Hf4Zr2VSb2 in Amm2 was studied in GGA-PBEsol, where its Hf–neighbour distance averaged over the 2 closest atoms equals 2.893 Å.